Simulation summary

| Compound | Symmetry | System | Functional | Remark | Result |
|---|---|---|---|---|---|
| aqueous conversion of [Sn(C3H3O4)(H2O)3]⁺ (distorted seesaw, singlet, ligand bound by 1 carboxyl O, protonated at carboxyl O) to [Sn(C3H3O4)(H2O)2]⁺ (seesaw, singlet, ligand bound by 2 carboxyl O, protonated at carboxyl O) | - | balanced by liquid water; ligand, in any protonation state: malonate | PBE0-D3(BJ)/SMD//B3LYP-D4 with no outer waters | not checked against measurements | ΔG⦵ at 25 °C 8.2 kJ mol⁻¹ |
| (101) surface of α-cristobalite SiO2 with 4.9 Q³ silanols/nm² | - | band of the O-H stretch of weakly hydrogen-bonded OH bonded to Si (the 2nd highest in wavenumber of 3 such; one mode per cell) at the reacting site after the step O-H* + HfI4 → O-HfI3* + HI, cell area 1.6 nm² | r2SCAN+rVV10 | such values missed their lab check in r2SCAN+rVV10; the product may have lower forms | wave number (harmonic) 3713 cm^-1; harmonic band position after H → D exchange 2704 cm^-1 |
| reaction AlH(CH3)2* → AlH(CH3)* + CH3* on Al-terminated γ-TiAl(110) precovered with 10.2 CH3 per nm² | - | surface cell area 1.37 nm² | harmonic transition-state theory on RPBE//rev-vdW-DF2 | the layer has a lower arrangement that the search missed; the surface itself rearranges; the layer rearranges into a higher form than its reference, and a lower one may exist; may include a further rebuilding of the surface; may be too fast, as any rise to the separated fragments isn't counted | log10 of the reactive sticking probability at 300 °C, assuming no blocking by the layer -40.2 |
| C (carbon) | No. 194 | graphitic phase, sheared on the (10-10) plane in the [-12-10] direction, remaining stresses zero | r2SCAN+rVV10 | past the first instability in r2SCAN+rVV10 | true shear stress τ at γ = 1.4% 6.44 GPa; true shear stress τ at γ = 3.5% 16.1 GPa; true shear stress τ at γ = 7% 31.9 GPa; true shear stress τ at γ = 10.5% 47.3 GPa; true shear stress τ at γ = 14% 62.1 GPa; true shear stress τ at γ = 17.5% 76.0 GPa |